CrNi<sub>6</sub>Pt<sub>2</sub> [#12]; DFT (r2SCAN); magnitude of m<sub>s</sub>(Cr) with SOC 2.64 μB; magnitude of m<sub>s</sub>(Pt) with SOC 0.20 μB; total spin moment M<sub>spin</sub> with spin–orbit coupling (SOC) 7.47 μB per formula unit
K2TlNpCl6 [P21/c]; r²SCAN+U; magnitude of m<sub>s</sub>(Np) with SOC 3.57 μB; total spin moment M<sub>spin</sub> with spin–orbit coupling (SOC) 3.88 μB per formula unit